Computed values

Within r2SCAN meta-GGA, ordered Rb0.5Li0.5OsO3 (P6_3/mcm) is found to have a largest atomic magnetic moment of 1.25 μ_B, a saturation magnetisation μ_0M_s of 0.00 T and an energy of the lowest non-ferromagnetic order relative to the ferromagnetic state of -391 meV per magnetic atom.

Na3Fe2S4 (I222) was studied in r2SCAN meta-GGA, where its calculated bandgap equals 1.40 eV.

Li4Mn3O8 (F222) (element: Li) was studied in the filling of voids (a learned potential's choice of filling), where its lithium uptake in atoms per formula unit equals 1.

Within DFT (PBE), K2PtAt6 (P4/mnc) (compare: unasked) is found to have a DFT-PBE energy gap Eg of 0.48 eV.

Within r2SCAN meta-GGA, ThRhSn (F-43m) is found to have a calculated bandgap of 0.00 eV.

Tb3HO4 (P-6m2) was studied in r2SCAN meta-GGA, where its average volume per atom equals 13.7 A^3/atom.

MnU2O2Te2 (P-4m2) was studied in r2SCAN meta-GGA, where its theoretical density equals 8.59 g/cc, its energy above the lowest-energy combination of other phases equals 14 meV atom⁻¹ and its energy of cohesion equals 5.57 eV atom⁻¹.

Within r2SCAN+U, Sr2MnAlO5 (Pnma) is found to have an average volume per atom of 13.1 A^3/atom.

CaZn2N2 (P6_3/mmc) was studied in r2SCAN meta-GGA, where its electronic dielectric permittivity εel (r2SCAN meta-GGA) equals 7.13.

ordered Ba0.25Sr0.75MnO3 (P-6m2) was studied in r2SCAN+U, where its average volume per atom equals 12.0 A^3/atom.

TlBiO2I (P4/mmm) was studied in r2SCAN+rVV10, where its magnetic moment per atom equals 0.00 μB per atom.

Ac2NiAlO6 (I4/mmm) was studied in r2SCAN+U, where its largest atomic magnetic moment equals 1.09 μ_B, its saturation magnetisation μ_0M_s equals 0.10 T and its energy of the lowest non-ferromagnetic order relative to the ferromagnetic state equals 15 meV per magnetic atom.

Mn2Cu5GaAs2 (I4/mmm) was studied in r2SCAN+rVV10, where its average volume per atom equals 13.6 A^3/atom.

Within r2SCAN+rVV10, ordered Rb0.8Li0.2Cl (P4/m) is found to have a formation energy of -2.21 eV atom⁻¹.

Li3Ba2As4 (Ibam) was studied in r2SCAN+rVV10, where its magnetic moment per atom equals 0.00 μB per atom.

Ge3Te2Se (Cm) was studied in HSE06 hybrid DFT, where its calculated bandgap equals 0.73 eV.